formula	symmetry	system	method	formation energy with Fermi level in mid gap [eV]
Ba1 O8 Pd1 S2	C2/m	Y incorporated on the Ba sublattice (Y_Ba), Δμ at the growth limit of lowest defect ΔHf	r2SCAN with HSE06 band edges	1.41